Q: What does r2SCAN give for Te substituting for Al in chalcopyrite CuAlSe2 (space group I-42d) (10% Te)?
A: The net spin moment of the cell is 1 μB and the largest spin moment on one atom is 0.243 μB.

Task: estimate the PBEsol result for a neutral missing scandium atom (site 2 of 4) in YSc4AlN6 (space group #6) (pure-element reservoirs, 24-atom supercell) (remark: doubtful: it relaxed to a cell whose proportions differ from the given one's by over 8%).
Answer: defect formation energy 9.42 eV

Q: What does LDA give for a (11-20) film of Ni2Ga2Al (thickness ≈ 8 Å, indices referred to the ordered cell, In substituted for the outermost Al)?
A: The density of states within about 0.2 eV of the Fermi level is 0.436 states/eV per atom.

Task: estimate the r²SCAN+SOC result for arsenic replacing oxygen in a sheet of GeO (12.5% As doping) (remark: doubtful).
Answer: work function 4.94 eV

Q: What does vdW-DF-cx give for a neutral Zr interstitial in Zr3SnTe8 (space group P63mc) (24-atom cell, from the pure elements) (remark: doubtful: it includes the strain energy of another functional's geometry)?
A: The defect formation energy is -2.67 eV.

Q: What does r²SCAN+rVV10 give for the (001) facet of ZnVO3 (space group #2) (thickness t = 19.9 Å)?
A: The net moment is 0.20 μB per atom.

Task: estimate the DD-PBE0 result for As substituting for N (site 3 of 3) in Mg2GaPN4 (space group Pmn21) (1 in 16).
Answer: calculated widest gap near the Fermi level 3.910 eV and calculated gap between filled and empty levels 3.910 eV

Task: estimate the HSE06 result for MnGe2 (space group Fmmm).
Answer: density of states within about 0.4 eV of the Fermi level 0.386 states/eV per atom, spin polarisation near the Fermi level -10.85 % and largest spin moment on one atom 3.255 μB

Task: estimate the r²SCAN+D3(BJ) result for barium replacing lutetium (site 2 of 3) in La2YLu3O9 (space group #156) (1/9 substitution).
Answer: net spin moment of the cell 1 μB and largest spin moment on one atom 0.175 μB

Task: estimate the SevenNet-l3i5 (machine-learned potential) result for In2CdGa5Se6S2 (space group #8) (long dopant–dopant distance) (remark: doubtful: it includes the strain energy of another functional's geometry).
Answer: interaction energy of the pair (negative for attraction) 0.185 eV

Q: What does HSE06 give for the (100) facet of Ca2CdSb2 (space group #62) (thickness t = 10.7 Å)?
A: The calculated band gap is 1.29 eV.

Q: What does MACE-MPA-0 (machine-learned potential) give for a neutral Mg vacancy (site 2 of 3) in Mg5MnS6 (space group C2/m) (36-atom cell, from the pure elements)?
A: The defect formation energy is 2.68 eV.

Q: What does r2SCAN give for ordered Au2Zn0.5Hg0.5GeS4 (space group #6) (remark: doubtful: the cell and its end members may not have kept one structure)?
A: The energy of mixing from Au2HgGeS4 and Au2ZnGeS4 in the Pmn21 structure is 4.530 meV/atom.

Task: estimate the r²SCAN+rVV10 result for the (100) surface of Sc5SbTe4 (space group I4/m) (9.2 Å film).
Answer: work function 3.26 eV

Q: What does HSE06 give for AgSb (space group #11)?
A: The calculated band gap is 0.00 eV.

Task: estimate the LDA result for a neutral H interstitial in HfTiBr6 (space group P-31m) (24-atom cell).
Answer: density of states within about 0.4 eV of the Fermi level 0.436 states/eV per atom, spin polarisation near the Fermi level 34.43 %, net spin moment of the cell 0.967 μB and largest spin moment on one atom 0.891 μB